First-principles data

When MnVB6 (Cm) is calculated with LDA (remark: doubtful: it includes the strain energy of another functional's geometry), the VB3–MnB3 mixing energy (C2/m endmembers as reference) is 6.146 meV atom⁻¹.